Calculated properties

| crystal | space group | case | method | remark | result |
|---|---|---|---|---|---|
| HF together with H$_3$O⁺ cleaving the Si–H bond of Si(SiH$_3$)(OH)$_2$–H in water, a silicon cluster model | - | associative mechanism, 3 additional explicit waters, preformed etchant complex at 1 mol/L | B3LYP-D4/C-PCM | this method missed its lab check | Gibbs free energy increase at 25 °C between the two points that define the ωB97M-V barrier 76.1 kJ/mol |
| gas-phase dissociative ionization e⁻ + Si(OMe)3(dmp) → Si(OMe)3 + dmp⁺ (rearranged) + 2 e⁻ | - | dmp: 3-dimethylaminopropyl | PBE0-D3(BJ)//ωB97X-D3(BJ) | not checked against measurements | thermochemical threshold E$_{th}$(0 K) 8.88 eV |
| reactant complex of the gas-phase abstraction Si(CH3)3(N(CH3)2) + Cl → Si(CH3)3(N(CH2)(CH3)) + HCl | - | 2S+1 = 2 | r2SCAN-D4//ωB97X-D3(BJ) | not checked against measurements | ΔH(298 K) relative to separated reactants -124.2 kJ/mol |
| subsurface interstitial F under the Ru(0001) surface | - | the most weakly bound atom of an adsorbed layer of 5.2 F atoms/nm² (3 per cell), with the others left on the surface, most stable site 2.15 to 4.3 Å deep | rev-vdW-DF2 | metastable, as a structure with a displaced host atom lies lower | vibrational wavenumber of F in the frozen host (lowest of its three modes) 327 cm⁻¹; F local vibrational mode (LVM) frequency, middle of three, host frozen 402 cm⁻¹; highest of the three F normal-mode frequencies in a rigid host 402 cm⁻¹ |
| amorphous indium gallium oxide with an atomic In:Ga ratio of 1:1 | - | In atom (bonded to 6 O; 3.88 Å from the defect) at an O vacancy holding one H (charge +1; as H on metal; the missing O was bonded to 1 In and 2 Ga; nearest metals Ga at 1.9 Å, In at 2.2 Å, Ga at 2.4 Å, Ga at 2.9 Å and Ga at 3.5 Å) | DFT-r2SCAN | such values missed their lab check, which had only other elements; a learned potential made the glass | ¹¹⁵In quadrupolar coupling constant C_Q 233 MHz; EFG asymmetry parameter η 0.13 |
| rutile TiO2 | P42/mnm | Tc on Ti's site, charge 0, spin 3/2, about D2h symmetry, nucleus: Ti with 6 O at 1.93 to 2.00 Å, 3.57 Å from the atom with the most spin, mean of 4 alike | PBEsol on HSE06 geometries | - | N↑ − N↓ in the atom's Voronoi cell 0.026 electrons |
| sinoite (Si$_2$N$_2$O) | - | Co hopping between interstitial positions, path: the lowest for long-range travel along one line, charge +1 | DFT-PBEsol | a rival form or path lies close; the supercell may bias an open shell's anisotropy; not checked against measurements | lowest eigenvalue of the saddle-point elastic dipole tensor relative to the orientation-averaged ground state (positive for lattice expansion) 4.4 eV; middle principal value of the elastic dipole difference between the transition state and the orientational average of the ground state, positive for expansion 4.7 eV; largest eigenvalue of ΔP$_{ij}$ = P$_{ij}$(saddle) − ⟨P$_{ij}$(ground state)⟩ averaged over orientations (positive for lattice expansion) 8.0 eV |
| Mg in place of one Mo atom 4.6 Å below the Mo/Si-terminated tetragonal MoSi2(110) surface | - | - | r2SCAN+rVV10 on rescaled rev-vdW-DF2 geometries | the same calculation in rev-vdW-DF2 missed its lab check on pure metals | substitution energy of Mg for Mo relative to bulk Mg and bulk Mo 3.47 eV |
| single Al adatom on Si(100)-(2×1), with one OH and one H on each dimer, and every OH on the same side of the row | - | - | r2SCAN+rVV10 | may depend on the cell and k-mesh | nearest-neighbor O distance at the saddle point of the minimum-barrier hop 2.06 Å; height h at the TS of the most favorable hop, above the top atom of the clean surface -1.77 Å; Bader partial charge at the lowest-barrier hop's transition state 0.90 e; Hirshfeld spin moment (absolute value) of the diffusing adatom at the top of the lowest hopping barrier 0.00 Bohr magnetons |
| a shorted capacitor of wurtzite Zn0.67Mg0.33O (0001) between C-ended TiC(111) electrodes | - | 8 cation planes thick, ordered alloy with zigzag chains of the rarer cation, rock-salt TiC strained to fit the film, single domain | r2SCAN+rVV10 | this method missed its lab check; the electrode is strained by up to 6.1%; an electrode reconstructed; an interface reacted; includes any change in the interface's bonding | ΔΦ$_B$ for electrons (P away from electrode − P toward electrode) 1.18 eV; λ$_{eff}$ 0.068 Å |
| amorphous Al$_2$O$_3$ capped with amorphous ZrO$_2$ | - | O atom (bonded to 1 Al at 1.77 Å and 3 Zr at 2.00 to 2.72 Å; 2.2 Å from the defect's centre; 0.3 Å into the amorphous ZrO2 from the interface) at an O vacancy (charge 0; 0.5 Å into the amorphous Al2O3 from the interface) in a stack | r2SCAN ΔSCF on HSE06 geometries | atoms' shifts narrowly missed their lab check; one small model of the interface | O 1s binding energy shift relative to the average inside the defect-free amorphous ZrO$_2$ 0.77 eV |
| amorphous gallium zinc oxide with an atomic Ga:Zn ratio of 1:5 | - | O atom (bonded to 1 Ga and 3 Zn; 3.18 Å from the defect) at interstitial H (charge -1; as H on metal; nearest metals Zn at 1.6 Å, Zn at 1.7 Å, Ga at 3.3 Å, Zn at 3.4 Å and Zn at 3.5 Å) | HSE06 on r2SCAN geometries | such values missed their lab check; a learned potential made the glass; usually not the lowest form at this charge; includes a lasting rearrangement of the glass | ¹⁷O quadrupolar coupling constant C_Q 3.33 MHz |
| the aqueous equilibrium [As(C3H2O4)(OH)4]⁻ ⇌ [AsO2(C3H2O4)(OH)]²⁻ + H2O + H⁺ | - | ligand, in any protonation state: malonate | ωB97M-V/SMD//B3LYP-D4 with 12 explicit outer waters plus a DLPNO-CCSD(T) correction found without them | the same calculation in ωB97M-V/SMD missed its lab check; the method's mean absolute error on like measurements is 1.9 log units | ionisation constant pKa at 25 °C 4.1 |
| amorphous indium gallium oxide with an atomic In:Ga ratio of 2:1 | - | O atom (bonded to 3 Ga; 3.50 Å from the defect) at interstitial H (charge +1; as a hydroxyl; nearest metals In at 2.4 Å, In at 2.4 Å, In at 3.0 Å, Ga at 3.1 Å and Ga at 3.1 Å) | HSE06 on r2SCAN geometries | such values missed their lab check; a learned potential made the glass | ¹⁷O quadrupolar coupling constant C_Q 7.21 MHz |
| a single Ir adatom on Pt(100) | - | - | DFT-PBEsol | the same calculation in r2SCAN+rVV10 missed its lab check on metal adatoms; functionals disagree on its spin | adsorption energy relative to the free atom (negative = bound) -6.822 eV |
| OH-terminated α-Al$_2$O$_3$(0001) with 15.3 bridging OH nm⁻² | - | band of the Al-O stretch of OH bonded to two Al (mixed with the bend of OH bonded to two Al; one mode per cell) at the reacting site after the step O-H* + (O)2HfCl2* → (O)3HfCl* + HCl (earlier: HfCl4 binds at O-H and loses Cl as HCl, then the grafted group loses Cl as HCl to another O-H), 1.4 nm² per periodic cell | DFT-PBEsol | not checked against measurements; the product may have lower forms; less sure, as it couples to atoms that were held; rough, from few k-points | in-plane IR intensity per cell (x + y) 250 km/mol |
| a single Nb adatom on Mg(0001) | - | - | RPBE | the same calculation in r2SCAN+rVV10 missed its lab check on metal adatoms | adsorption energy relative to the free atom (negative = bound) -2.418 eV |
| diamond-cubic Ge | Fd-3m | B on Ge's site next to interstitial Li, at the measured lattice, charge 0, C3v symmetry, atom: the defect's B, with 4 Ge and 1 Li as neighbours | DFT-r2SCAN | may depend on the cell's size and k-points | maximum eigenvalue of the atom's 3×3 on-site Hessian block (all other atoms frozen) 12.2 eV/Å²; second-largest eigenvalue of the single-atom Hessian (all other atoms frozen) 9.06 eV/Å²; minimum principal value of the onsite force-constant tensor Φ$_{ii}$ (all other atoms clamped) 9.04 eV/Å² |
| amorphous indium gallium zinc oxide with an atomic ratio of In:Ga:Zn = 1:2:1 | - | In atom (bonded to 6 O at 2.09 to 2.22 Å), quenched, defect-free, sample ID 5 | LAK on r2SCAN geometries | such values missed their lab check, which had only other elements; a learned potential made the glass | ¹¹⁵In quadrupolar coupling constant C_Q -124 MHz |
| PtAl$_2$ intermetallic | Fm$\bar{3}$m | B at a vacancy trap on the Al sublattice, boron with 3 Pt and 3 Al in its coordination shell | PBEsol on rescaled r2SCAN geometries | not checked against measurements; the lowest interstitial has a host atom off its site, which may take a high barrier to reach; in the undisturbed crystal it would dissolve less, bind to vacancies much more strongly and perhaps move faster | binding energy of interstitial boron to the vacancy excluding ZPE (positive for attraction) 1.00 eV; trapping energy of interstitial boron at the vacancy (positive if trapping is favourable, including r2SCAN zero-point energy) 1.01 eV |
| zinc-blende GaAs | - | N$_{\mathrm{As}}$-Ga$_{\mathrm{As}}$ pair, charge 0, Cs symmetry, local vibrational mode: the highest of 3 | DFT-r2SCAN | the ground state's spin is unsure; a nearby empty level may soften the modes too much; another spin is lower in r2SCAN | isotopic shift in harmonic frequency on replacing the defect's ¹⁴N with ¹⁵N -15.2 cm⁻¹ |
| hydroxylated ($\bar{1}$11) surface of monoclinic ZrO$_2$ with 4.5 bridging OH groups per nm² | - | C atom (bonded to 3 H and C; one of 3 alike) of intact adsorbed dicobalt hexacarbonyl tert-butylacetylene, surface coverage 0.75 nm⁻² | r2SCAN ΔSCF on r2SCAN+rVV10 geometries | not checked against measurements; at best metastable, as a reacted form is lower; less sure, as electrons probably drifted into a level that the hole pulls down | core-level C 1s binding-energy shift (relative to C bonded to 3 H and C in gaseous CCTBA) -0.77 eV; final-state (screening) part of the C 1s shift (relative to C bonded to 3 H and C in gaseous CCTBA) -0.81 eV |
| Mo$_3$Si (molybdenum silicide) | Pm$\bar{3}$n | S at a vacancy trap on the Mo sublattice | PBEsol on rescaled r2SCAN geometries | not checked against measurements | log₁₀ c$_v$ for 50% S trapping at 100 °C (c$_v$ in vacancies per host atom) -81.3; log₁₀ c$_v$ for 50% S trapping at 400 °C (c$_v$ in vacancies per host atom) -45.2; log₁₀ c$_v$ for 50% S trapping at 800 °C (c$_v$ in vacancies per host atom) -28.4 |
| vacancy-compensated, anion-doped Pca2₁ ZrO$_2$ with N on 3.12% of anion sites and 1.56% of O sites empty | - | (111) film, in-plane strain -2% (biaxial), Zr$_{32}$O$_{61}$N$_2$ cell, uniform P → −P via Pbcm, O ions crossing cation planes | DFT (LDA) | the same calculation in r2SCAN+rVV10 missed its lab check; real films switch at far lower fields | forward-switching intrinsic E$_c$, from the steepest gradient of the energy–polarization path 15.4 MV/cm; homogeneous-switching coercive field from the path's steepest slope, backward 16.1 MV/cm |